Calculated properties

reaction Ru(hfac)2(CO)2* + O* → Ru(hfac)2(CO)* + CO2* on Ru(0001), hfac: hexafluoroacetylacetonate | rev-vdW-DF2 (remark: this method puts whole depositions too far uphill) | reaction energy for separately adsorbed reactants and products: -0.24 eV
otherwise clean Si(001)-2×1, with its top layer of Ge, reaction SbH* → Sb* + H* (decomposition of an adsorbed fragment; the group's H moves to a surface Ge atom that is bonded to its site) bridging neighbouring atoms of two dimers in one row (Ge and Ge), 2.36 nm² cell | r²SCAN+rVV10 (remark: not checked against measurements) | reaction energy (to the product, at the best site found): -0.84 eV
α-cristobalite SiO2(101) with 4.9 single silanols per nm², reaction O-Al(iBu)2* → O-AlH(iBu)* + Me2C=CH2 (β-hydride elimination; following O-H* + Al(iBu)3 → O-Al(iBu)2* + isobutane; the grafted Al is bonded to one O and one OH of the surface), 1.63 nm² cell | HSE06-D3(BJ)//r²SCAN+rVV10 with a CCSD(T) cluster correction (remark: not checked against measurements) | ΔE_rxn (to separated products): 2.02 eV | reaction energy to the adsorbed products, before desorption: 1.29 eV | desorption energy E_des of the gaseous product: 0.73 eV
C2H5* fragmentation step giving CH3* + CH2* on a CoSi2(110) slab with an Co/Si mixed termination | r²SCAN+rVV10//rev-vdW-DF2 (remark: not checked against measurements) | reaction energy for separately adsorbed reactants and products: -0.39 eV
reaction Co(EtCp)2* + O* → Co(EtCp)* + cyclo[C(CH2CH3)(O)CHCHCHCH]* on Co(0001) | rev-vdW-DF2 (remark: this method puts whole depositions too far uphill) | reaction energy for separately adsorbed reactants and products: -0.27 eV
hydroxylated rutile SnO2(110), with 4.7 terminal OH and 4.7 bridging OH per nm², reaction O-H* + Hf(NMe2)4 → O-Hf(NMe2)3* + HNMe2 (first ligand exchange), 1.29 nm² cell | RPBE//r²SCAN+rVV10 (remark: not checked against measurements; sensitive to the slab's thickness) | reaction energy from separated reactants to adsorbed products, before desorption: 0.04 eV
clean Si(001)-2×1, reaction GeH3SiH3(g) → GeH2SiH3* + H* (dissociative adsorption) at facing atoms of two dimer rows (bare Si and bare Si), 2.36 nm² cell | HSE06-D3(BJ)//r²SCAN+rVV10 (remark: not checked against measurements; a state with two lone dangling bonds may have a lower, spin-polarized form) | reaction energy relative to the separated reactants: -2.57 eV
β-Si3N4(0001) surface with 6.0 NH2/nm² and 6.0 NH/nm², reaction N-H* + N-Si(NH2)3* → (N)2Si(NH2)2* + NH3 (condensation; following N-H* + SiCl4 → N-SiCl3* + HCl and then N-SiCl3* + NH3 → N-SiCl2(NH2)* + HCl and then N-SiCl2(NH2)* + NH3 → N-SiCl(NH2)2* + HCl and then N-SiCl(NH2)2* + NH3 → N-Si(NH2)3* + HCl; the grafted Si is bonded to one NH of the surface), 1.50 nm² surface cell | HSE06-D3(BJ)//r²SCAN+rVV10 (remark: not checked against measurements; the by-product is still bonded) | reaction energy to the adsorbed products, before desorption: 1.67 eV
loss of one H atom from adsorbed SiHOCH(CH3)2 to the Si/Ti-terminated Ti5Si3(0001) surface, leaving SiOCH(CH3)2* and H* | r²SCAN+rVV10//rev-vdW-DF2 (remark: not checked against measurements; run without spin, with rev-vdW-DF2's change with spin added; the program warned about an electronic state) | reaction energy for separately adsorbed reactants and products: -0.60 eV
elementary reaction cyclo[CH2CH2CH2CH2CH2CH2CH2CH]_ads → cyclo[CH2CH2CH2CH2CH2CH2CHCH]_ads + H_ads over Al/Cu-terminated eta2-CuAl(001) (axis setting b < c < a) | optB88-vdW//rev-vdW-DF2 (remark: not checked against measurements) | reaction energy for separately adsorbed reactants and products: 0.08 eV
the reaction H2* → 2 H* on Rh(111) precovered with 1.9 hfac per nm², 1.57 nm² cell, hfac: hexafluoroacetylacetonate | RPBE//rev-vdW-DF2 (remark: not checked against measurements) | reaction energy for separately adsorbed reactants and products: -0.52 eV
the reaction Hf(N(CH3)2)3(NH)* + H* → Hf(N(CH3)2)2(NH)* + HN(CH3)2* on Hf/N-terminated HfN(100) | rev-vdW-DF2 (remark: this method puts whole depositions too far uphill) | reaction energy for separately adsorbed reactants and products: 0.92 eV